Simulation summary

Compound, Space group, Case, Theory, Calculated bandgap [eV]
ordered TiTaSe3.5Te0.5, #6, "-3% biaxial strain in (001), no Poisson relaxation", r²SCAN+D3(BJ), 0.00
InZr2N MAX phase, -, +6.75% [0001]/[1-100] shear strain, HSE06 hybrid DFT, 0.00